| Formula | Space group | System | measured | Theory | Remark | Magnetic moment [Bohr magnetons per atom] |
|---|---|---|---|---|---|---|
| monoclinic PdIrCo<sub>3</sub> | P2/m | - | - | DFT-PBE | - | 1.21 |
| beta-Co | - | - | saturation moment per atom 1.7 μB (fcc, bulk phase value) | vdW-DF-cx | - | 1.58 |
| Cs2MnS2 | Ibam | - | - | DFT-PBE | - | 1.00 |
| MnNiCl2I2 | Cm | sheet, 2 layers | - | DFT (LDA) | - | 1.11 |
| tetragonal Mn<sub>2</sub>ZnAl | P4/mmm | (110) facet, slab thickness = 5.7 Å | - | DFT (LDA) | - | 1.37 |
| LiAg | - | thin (110)-oriented layer, approximately 11 Å thick, with Mn on the outermost Li sites | - | DFT-PBE | - | 0.86 |
| monoclinic CoPtNi | P2/m | - | - | DFT-PBE | - | 0.94 |
| MnCoAl<sub>2</sub> | - | thin (110)-oriented layer, approximately 8 Å thick | - | DFT (r2SCAN) | - | 0.94 |
| cubic CoCuAl | F-43m | (110) facet, slab thickness = 3.9 Å | - | DFT-PBEsol | - | 0.35 |
| tetrataenite (NiFe) | - | (110) facet, slab thickness = 8.7 Å | - | DFT-PBE | - | 1.72 |
| Zn3CoBr8 | - | sheet | - | DFT (LDA) | - | 0.25 |
| FePt | - | thin (110)-oriented layer, approximately 8 Å thick, with Mo on the outermost Fe sites | - | WC | doubtful | 0.45 |